{"formula": "Ir(CH2CHCH2)3* + H* -> Ir(CH2CHCH2)2* + CH3CHCH2* on Ir (211)", "xc": "r2SCAN+rVV10//rev-vdW-DF2", "remark": "the same calculation in rev-vdW-DF2 missed its lab check; a much lower path may exist; only an estimate, as no saddle converged", "E_act vs. separately adsorbed reactants [eV]": 1.93}
{"formula": "reaction Al(CH3)3* + CuCl* → Al(CH3)3Cl* + Cu* on Cu(111)", "xc": "rev-vdW-DF2", "remark": "this method missed its lab check; the path may rise further; a lower minimum lies just before the saddle; only an estimate, as no saddle converged; the top lies below the separated reactants or products", "E_act vs. separately adsorbed reactants [eV]": 0.08}
{"formula": "CH2CH* + O* -> CH2C* + OH* on Pt (111)", "xc": "RPBE//rev-vdW-DF2", "E_act vs. separately adsorbed reactants [eV]": 1.38}
{"formula": "reaction MoO2Cl2* + SiH3* → MoO2Cl* + SiH3Cl* on Mo/Si-terminated tetragonal MoSi2(110)", "xc": "RPBE//rev-vdW-DF2", "E_act vs. separately adsorbed reactants [eV]": 0.60}
{"formula": "CH2CHC* + O* -> CHCHC* + OH* on Co (0001)", "xc": "r2SCAN+rVV10//rev-vdW-DF2", "remark": "the same calculation in rev-vdW-DF2 missed its lab check; its magnetic state may differ from rev-vdW-DF2's", "E_act vs. separately adsorbed reactants [eV]": 1.21}
{"formula": "reaction TiCl4* + SiCl3* → TiCl3* + SiCl4* on Si-terminated C49-TiSi2(021) (axes a < c < b)", "xc": "r2SCAN+rVV10//rev-vdW-DF2", "remark": "the same calculation in rev-vdW-DF2 missed its lab check; the path may rise further; only an estimate, as no saddle converged; further bonds break past the saddle", "E_act vs. separately adsorbed reactants [eV]": 0.03}
{"formula": "reaction Rh(acac)* + O* → Rh* + CH3C(O)2CHC(CH3)O* on Rh(111)", "case": "acac: acetylacetonate", "xc": "rev-vdW-DF2", "remark": "this method missed its lab check; the saddle is only one stage's, and another may be higher; DFT didn't follow the whole path", "E_act vs. separately adsorbed reactants [eV]": 1.37}
{"formula": "NH3* + Br* → NH2* + HBr* on Mo(110) predosed to 3.6 Br per nm²", "case": "surface cell area 1.12 nm²", "xc": "optB88-vdW//rev-vdW-DF2", "remark": "the same calculation in rev-vdW-DF2 missed its lab check on clean surfaces' barriers", "E_act vs. separately adsorbed reactants [eV]": 1.83, "ETS − E(separately adsorbed products) [eV]": 0.28}
{"formula": "reaction NiCl2* + Si* → NiCl* + SiCl* on Ni-terminated δ-Ni2Si(100) (axes b < a < c)", "xc": "optB88-vdW//rev-vdW-DF2", "remark": "the same calculation in rev-vdW-DF2 missed its lab check; the surface itself rearranges; the saddle is only one stage's, and another may be higher; DFT didn't follow the whole path", "E_act vs. separately adsorbed reactants [eV]": 0.25}
{"formula": "conversion of adsorbed Al(C2H5)2 and adsorbed TiBr4 into adsorbed Al(C2H5)2Br and adsorbed TiBr3 on Al-terminated Al3Ti(110)", "xc": "optB88-vdW//rev-vdW-DF2", "remark": "the same calculation in rev-vdW-DF2 missed its lab check; the program warned about an electronic state; a reactant or product has no intact minimum", "E_act vs. separately adsorbed reactants [eV]": 0.33}
{"formula": "reaction Ru(EtCp)(dmpd)* + H* → Ru(EtCp)* + Hdmpd* on Ru(0001) precovered with 5.0 H per nm²", "case": "1.59 nm² cell, Hdmpd: 2,4-dimethyl-1,3-pentadiene, dmpd: 2,4-dimethylpentadienyl", "xc": "optB88-vdW//rev-vdW-DF2", "remark": "the same calculation in rev-vdW-DF2 missed its lab check on clean surfaces' barriers; the barrier may be too high, as the path starts above the reactants' lowest state; the search may have missed a lower arrangement of the layer; the barrier may be too low, as DFT didn't follow the whole path; DFT didn't follow the whole path", "E_act vs. separately adsorbed reactants [eV]": 1.16}
{"formula": "the reaction Mo((CH3)3CNH)(NH2)* + H* → Mo(NH2)* + (CH3)3CNH2* on Mo/N-terminated β-Mo2N(001)", "xc": "optB88-vdW//rev-vdW-DF2", "remark": "the same calculation in rev-vdW-DF2 missed its lab check; the program warned about an electronic state; only an estimate, as no saddle converged", "E_act vs. separately adsorbed reactants [eV]": 1.83}
{"formula": "the reaction Al(CH3CH(CH2)CH3)3I* + Cu* → Al(CH3CH(CH2)CH3)2I* + Cu(CH3CH(CH2)CH3)* on Al-terminated θ-CuAl2(001)", "xc": "rev-vdW-DF2", "remark": "this method missed its lab check; the surface itself rearranges; the saddle is only one stage's, and another may be higher; DFT didn't follow the whole path; the saddle is mainly another motion than the bond's breaking", "E_act vs. separately adsorbed reactants [eV]": 0.48}
{"formula": "CHCHCCHCH* + O* -> CHCHCCHC* + OH* on Ni (111)", "xc": "optB88-vdW//rev-vdW-DF2", "remark": "the same calculation in rev-vdW-DF2 missed its lab check", "E_act vs. separately adsorbed reactants [eV]": 1.57}
{"formula": "conversion of adsorbed Al(CH3)2BrCl and adsorbed TaBr4 into adsorbed Ta(CH3)Br4 and adsorbed Al(CH3)BrCl on Al-terminated Al3Ta(110)", "xc": "rev-vdW-DF2", "remark": "this method missed its lab check; only an estimate, as no saddle converged", "E_act vs. separately adsorbed reactants [eV]": 1.86}
{"formula": "reaction of Al(N(CH3)2)2* with RuCl2(CO)3* to form Al(N(CH3)2)2Cl* and RuCl(CO)3* on Al-terminated RuAl(100)", "xc": "optB88-vdW//rev-vdW-DF2", "remark": "the same calculation in rev-vdW-DF2 missed its lab check; close to its periodic image, so may depend on the cell's size; a lower path, on which other bonds change too, may exist; a lower minimum lies just before the saddle", "E_act vs. separately adsorbed reactants [eV]": 0.13}